Ag3NbSe4 (space group P-43m, no. 215) / r2SCAN+rVV10 / band-gap shift per unit pressure: -3.9 meV/GPa / calculated volumetric deformation potential of the energy gap: 0.10 eV / calculated hydrostatic deformation potential of the lowest direct gap (dE/d ln V): -0.13 eV / bulk modulus: 24.5 GPa
MgFe3Cr8O16 (space group P-4m2, no. 115) / r2SCAN+U / band-gap shift per unit pressure: -2.9 meV/GPa / calculated volumetric deformation potential of the energy gap: 0.56 eV / normalized volume derivative of the magnetic moment, (V/M)(dM/dV): 0.21 / bulk modulus: 191 GPa
C12H20O4 (space group P21, no. 4) / r2SCAN+rVV10 / band-gap shift per unit pressure: 135 meV/GPa / calculated volumetric deformation potential of the energy gap: -1.63 eV / calculated hydrostatic deformation potential of the lowest direct gap (dE/d ln V): -1.86 eV / bulk modulus: 12.1 GPa
PtVSe4 (space group Cm, no. 8) / r2SCAN+rVV10 / band-gap shift per unit pressure: -142 meV/GPa / calculated volumetric deformation potential of the energy gap: 4.83 eV / calculated hydrostatic deformation potential of the lowest direct gap (dE/d ln V): 0.18 eV / normalized volume derivative of the magnetic moment, (V/M)(dM/dV): 0.27 / bulk modulus: 33.9 GPa
BaCuMgF7 (space group P21/c) / r2SCAN / band-gap shift per unit pressure: -16.2 meV/GPa / calculated volumetric deformation potential of the energy gap: 1.07 eV / calculated hydrostatic deformation potential of the lowest direct gap (dE/d ln V): 1.10 eV / normalized volume derivative of the magnetic moment, (V/M)(dM/dV): 0.03 / bulk modulus: 66.4 GPa
K2FeF5 (space group C2/m) / r2SCAN+U / band-gap shift per unit pressure: 2.6 meV/GPa / calculated volumetric deformation potential of the energy gap: -0.10 eV / calculated hydrostatic deformation potential of the lowest direct gap (dE/d ln V): -0.12 eV / normalized volume derivative of the magnetic moment, (V/M)(dM/dV): 0.01 / bulk modulus: 39.3 GPa
K2AlF5 (space group P4/mmm, no. 123) / r2SCAN / band-gap shift per unit pressure: 134 meV/GPa / calculated volumetric deformation potential of the energy gap: -3.82 eV / calculated hydrostatic deformation potential of the lowest direct gap (dE/d ln V): -3.85 eV / bulk modulus: 28.5 GPa
C7H3BrFNO3 (space group P21, no. 4) / r2SCAN+rVV10 / band-gap shift per unit pressure: -48.2 meV/GPa / calculated volumetric deformation potential of the energy gap: 0.69 eV / calculated hydrostatic deformation potential of the lowest direct gap (dE/d ln V): 0.54 eV / bulk modulus: 14.3 GPa
SrZrV2O8 (space group C2/m, no. 12) / r2SCAN / band-gap shift per unit pressure: 19.6 meV/GPa / calculated volumetric deformation potential of the energy gap: -0.93 eV / calculated hydrostatic deformation potential of the lowest direct gap (dE/d ln V): -1.35 eV / bulk modulus: 47.5 GPa
KLaS2 (space group R-3m, no. 166) / r2SCAN+rVV10 / band-gap shift per unit pressure: -38.3 meV/GPa / calculated volumetric deformation potential of the energy gap: 1.59 eV / calculated hydrostatic deformation potential of the lowest direct gap (dE/d ln V): 1.95 eV / bulk modulus: 41.5 GPa
Li3NbO4 (space group C2/m, no. 12) / r2SCAN / band-gap shift per unit pressure: -21.6 meV/GPa / calculated volumetric deformation potential of the energy gap: 2.02 eV / calculated hydrostatic deformation potential of the lowest direct gap (dE/d ln V): 1.90 eV / bulk modulus: 93.6 GPa
Li2BeI4 (space group I-42m, no. 121) / r2SCAN+rVV10 / band-gap shift per unit pressure: -127 meV/GPa / calculated volumetric deformation potential of the energy gap: 1.67 eV / calculated hydrostatic deformation potential of the lowest direct gap (dE/d ln V): 1.84 eV / bulk modulus: 13.1 GPa
Ti3O(PO4)3 (space group P21/m, no. 11) / r2SCAN+U / band-gap shift per unit pressure: -25.9 meV/GPa / calculated volumetric deformation potential of the energy gap: 1.24 eV / calculated hydrostatic deformation potential of the lowest direct gap (dE/d ln V): 1.17 eV / normalized volume derivative of the magnetic moment, (V/M)(dM/dV): 0.11 / bulk modulus: 47.9 GPa
TcBr3 (space group P63/mcm, no. 193) / r2SCAN+rVV10 / band-gap shift per unit pressure: -41.8 meV/GPa / calculated volumetric deformation potential of the energy gap: 0.63 eV / calculated hydrostatic deformation potential of the lowest direct gap (dE/d ln V): 0.78 eV / normalized volume derivative of the magnetic moment, (V/M)(dM/dV): 0.23 / bulk modulus: 15.2 GPa
C8H9N3O2S2 (space group P-1) / r2SCAN+rVV10 / band-gap shift per unit pressure: -12.8 meV/GPa / calculated volumetric deformation potential of the energy gap: 0.18 eV / calculated hydrostatic deformation potential of the lowest direct gap (dE/d ln V): 0.14 eV / bulk modulus: 14.2 GPa
AgAlTeSe (space group Cc, no. 9) / r2SCAN+rVV10 / band-gap shift per unit pressure: 64.6 meV/GPa / calculated volumetric deformation potential of the energy gap: -3.57 eV / calculated hydrostatic deformation potential of the lowest direct gap (dE/d ln V): -3.57 eV / bulk modulus: 55.2 GPa
RbCr5S8 (space group C2/m) / r2SCAN / band-gap shift per unit pressure: -44.1 meV/GPa / calculated volumetric deformation potential of the energy gap: 2.71 eV / calculated hydrostatic deformation potential of the lowest direct gap (dE/d ln V): 2.82 eV / normalized volume derivative of the magnetic moment, (V/M)(dM/dV): 0.37 / bulk modulus: 61.5 GPa
CeAcBeN3 (space group P21/m) / r2SCAN / band-gap shift per unit pressure: -5.1 meV/GPa / calculated volumetric deformation potential of the energy gap: 0.66 eV / calculated hydrostatic deformation potential of the lowest direct gap (dE/d ln V): 0.85 eV / bulk modulus: 128 GPa
CuGa2O4 (space group P4122, no. 91) / r2SCAN / band-gap shift per unit pressure: -11.4 meV/GPa / calculated volumetric deformation potential of the energy gap: 2.18 eV / calculated hydrostatic deformation potential of the lowest direct gap (dE/d ln V): 2.02 eV / normalized volume derivative of the magnetic moment, (V/M)(dM/dV): 0.09 / bulk modulus: 192 GPa
C10H5F4MnO2 (space group P-1, no. 2) / r2SCAN+rVV10 / band-gap shift per unit pressure: 0.7 meV/GPa / calculated volumetric deformation potential of the energy gap: -0.01 eV / calculated hydrostatic deformation potential of the lowest direct gap (dE/d ln V): -0.04 eV / bulk modulus: 12.5 GPa
AsOF3 (space group P1, no. 1) / r2SCAN+rVV10 / band-gap shift per unit pressure: -99.2 meV/GPa / calculated volumetric deformation potential of the energy gap: 1.51 eV / calculated hydrostatic deformation potential of the lowest direct gap (dE/d ln V): 1.51 eV / bulk modulus: 15.2 GPa
ZrP2Se6 (space group R3) / r2SCAN+rVV10 / band-gap shift per unit pressure: -174 meV/GPa / calculated volumetric deformation potential of the energy gap: 2.78 eV / calculated hydrostatic deformation potential of the lowest direct gap (dE/d ln V): 3.23 eV / bulk modulus: 16.0 GPa
K2MnNb6Cl18 (space group R-3, no. 148) / r2SCAN+U / band-gap shift per unit pressure: 1.9 meV/GPa / calculated volumetric deformation potential of the energy gap: -0.05 eV / calculated hydrostatic deformation potential of the lowest direct gap (dE/d ln V): -0.04 eV / normalized volume derivative of the magnetic moment, (V/M)(dM/dV): 0.00 / bulk modulus: 28.9 GPa
CrZrNbO6 (space group P42nm, no. 102) / r2SCAN+U / band-gap shift per unit pressure: -9.8 meV/GPa / calculated volumetric deformation potential of the energy gap: 2.13 eV / calculated hydrostatic deformation potential of the lowest direct gap (dE/d ln V): 1.63 eV / normalized volume derivative of the magnetic moment, (V/M)(dM/dV): 0.23 / bulk modulus: 216 GPa
(ClO2)GeF5 (space group C2221, no. 20) / r2SCAN+rVV10 / band-gap shift per unit pressure: 87.9 meV/GPa / calculated volumetric deformation potential of the energy gap: -2.80 eV / calculated hydrostatic deformation potential of the lowest direct gap (dE/d ln V): -2.56 eV / bulk modulus: 31.8 GPa
Cu2CrS4 (space group P-42m, no. 111) / r2SCAN+rVV10 / band-gap shift per unit pressure: 17.8 meV/GPa / calculated volumetric deformation potential of the energy gap: -0.47 eV / calculated hydrostatic deformation potential of the lowest direct gap (dE/d ln V): -0.05 eV / bulk modulus: 26.6 GPa
AuScO3 (space group Cmmm, no. 65) / r2SCAN / band-gap shift per unit pressure: -2.7 meV/GPa / calculated volumetric deformation potential of the energy gap: 0.41 eV / calculated hydrostatic deformation potential of the lowest direct gap (dE/d ln V): 0.18 eV / bulk modulus: 154 GPa
Li8Bi2PdO10 (space group C2/m, no. 12) / r2SCAN / band-gap shift per unit pressure: 40.9 meV/GPa / calculated volumetric deformation potential of the energy gap: -3.32 eV / calculated hydrostatic deformation potential of the lowest direct gap (dE/d ln V): -3.76 eV / bulk modulus: 81.1 GPa
BaBi3Fe3TiO12 (space group R3) / r2SCAN+U / band-gap shift per unit pressure: -12.3 meV/GPa / calculated volumetric deformation potential of the energy gap: 1.26 eV / normalized volume derivative of the magnetic moment, (V/M)(dM/dV): 0.12 / bulk modulus: 103 GPa
CuNbO3 (space group C2/m, no. 12) / r2SCAN / band-gap shift per unit pressure: 20.9 meV/GPa / calculated volumetric deformation potential of the energy gap: -0.80 eV / calculated hydrostatic deformation potential of the lowest direct gap (dE/d ln V): -0.74 eV / bulk modulus: 38.4 GPa
Li3MnO4 (space group Pmn21, no. 31) / r2SCAN+U / band-gap shift per unit pressure: -8.8 meV/GPa / calculated volumetric deformation potential of the energy gap: 0.62 eV / calculated hydrostatic deformation potential of the lowest direct gap (dE/d ln V): 0.48 eV / normalized volume derivative of the magnetic moment, (V/M)(dM/dV): 0.11 / bulk modulus: 70.4 GPa
C8H16N2O12Se2V2 (space group P-1, no. 2) / r2SCAN+rVV10 / band-gap shift per unit pressure: -59.8 meV/GPa / calculated volumetric deformation potential of the energy gap: 1.40 eV / calculated hydrostatic deformation potential of the lowest direct gap (dE/d ln V): 1.34 eV / normalized volume derivative of the magnetic moment, (V/M)(dM/dV): 0.10 / bulk modulus: 23.5 GPa